Calculated properties

compound & case & method & remark & C_Q (e²qQ/h) of ¹⁷O [MHz] & quadrupolar asymmetry \\
\hline
amorphous In-Ga-Zn-O (In:Ga:Zn = 4:1:1) & O atom (neighbours Ga at 1.94 Å (which has 4 O), Ga at 1.98 Å (3 O), In at 2.23 Å (6 O), In at 2.41 Å (5 O); 1.71 Å from the defect) at an O vacancy (charge 0; the missing O was bonded to 1 In and 2 Ga; nearest metals Ga at 1.4 Å, In at 1.9 Å, Ga at 2.0 Å, In at 3.5 Å and In at 3.6 Å) & HSE06 on r2SCAN geometries & such values missed their lab check; a learned potential made the glass & 2.85 & 0.46 \\